Computed values

According to DFT-PBE, OsPAs in Pmn21 (at 2 GPa) has a longest distance from Os to its first shell of neighbours of 2.523 Å and a change in volume of -1.055 %.

According to rVV10, OsIrSe4 (osmium iridium selenide) in P2/m (under an applied pressure of 1 GPa) has a longest distance from Os to its first shell of neighbours of 2.535 Å and a change in volume of -1.710 %.

At the rVV10 level, OsIrS4 (osmium iridium sulfide) in P2/m (under an applied pressure of 0.5 GPa) shows a longest distance from Os to its first shell of neighbours of 2.404 Å and a change in volume of -0.829 %.